DFT results

GaAl₃BP₅ (R3m), -0.5% (101̄0) biaxial strain; DFT (PBEsol); volume: 19 Å³ per atom